Calculated properties

We ran transition-state theory on r2SCAN+rVV10 on one H2O molecule in phosphosilicate glass (P/Si molar ratio 0.125, simulated as Si<sub>32</sub>P<sub>4</sub>O<sub>74</sub>) (remark: not checked against measurements; the glass is a bond-switching model; may hold only below about 10^4 Pa; uncertain by an order of magnitude or more; a real film may be far more permeable; in some cells a lower path may be missing, or one of the path's saddles is unconfirmed, so the barrier may be too low) and found that its log10 of the permeability in mol/(m s Pa) (dilute gas, 25 °C, median over 5 cells) is -19.3.